DFT results

Task: estimate the r²SCAN result for MgRu (P63/mmc, #194) (remark: the magnetic order is undecided).
Answer: net magnetic moment 0.18 μB/atom

Task: estimate the r2SCAN+rVV10 result for NiSc2Se5 (P1, #1).
Answer: net magnetic moment 0.00 μB/atom

Task: estimate the r2SCAN+rVV10 result for NiSb2Te5 (P-1, #2).
Answer: net magnetic moment 0.00 μB/atom

Q: What does r²SCAN give for NiZrN2 (Cmcm, #63)?
A: The net magnetic moment is 0.00 μB/atom.

Q: What does r²SCAN give for BaAl2Ge (P4mm)?
A: The net magnetic moment is 0.00 μB/atom.

Task: estimate the r²SCAN result for PaNiAg4 (P2/m, #10) (remark: the magnetic order is undecided).
Answer: net magnetic moment 0.02 μB/atom

Task: estimate the r²SCAN result for Sr2AlAsO6 (P63mc, #186).
Answer: net magnetic moment 0.00 μB/atom

Task: estimate the r²SCAN result for CuRuO3 (P-1, #2).
Answer: net magnetic moment 0.01 μB/atom

Task: estimate the r2SCAN+U result for VMoO5 (Cc).
Answer: net magnetic moment 0.00 μB/atom

Q: What does r²SCAN give for MgVCrCuZnSn (Cm)?
A: The net magnetic moment is 0.00 μB/atom.

Q: What does r²SCAN give for TaFeB (P-62m, #189)?
A: The net magnetic moment is 0.11 μB/atom.

Q: What does r²SCAN give for Hf2Ti3C4 (C2/m, #12)?
A: The net magnetic moment is 0.00 μB/atom.

Q: What does r2SCAN+rVV10 give for Sc2V3Sb4 (I4/mmm, #139)?
A: The net magnetic moment is 0.00 μB/atom.

Task: estimate the r²SCAN result for Cu3InO6 (R-3m) (remark: the magnetic order is undecided).
Answer: net magnetic moment 0.00 μB/atom

Q: What does r²SCAN give for BaSr5TiRu3TaO18 (R3)?
A: The net magnetic moment is 0.00 μB/atom.

Q: What does r²SCAN give for Co2HfGe (Fm-3m, #225)?
A: The net magnetic moment is 0.50 μB/atom.

Task: estimate the r²SCAN result for K3Mg2Mn4Zn6P9 (Cm, #8).
Answer: net magnetic moment 0.00 μB/atom

Q: What does r2SCAN+rVV10 give for AgZn2InTe4 (I-4, #82)?
A: The net magnetic moment is 0.00 μB/atom.

Q: What does r2SCAN+rVV10 give for CaGa4As4 (P-3m1)?
A: The net magnetic moment is 0.00 μB/atom.

Q: What does r²SCAN give for Th2WSiN6 (R-3, #148)?
A: The net magnetic moment is 0.00 μB/atom.

Task: estimate the HSE result for CsFeO2 (I-42d, #122).
Answer: net magnetic moment 0.00 μB/atom

Q: What does optB86b-vdW give for SbI3F6 (C2, #5)?
A: The net magnetic moment is 0.00 μB/atom.

Task: estimate the r2SCAN+rVV10 result for YNi4PSe4 (P3) (remark: the magnetic order is undecided).
Answer: net magnetic moment 0.03 μB/atom

Q: What does r²SCAN give for NbPdZn2 (Fm-3m, #225)?
A: The net magnetic moment is 0.00 μB/atom.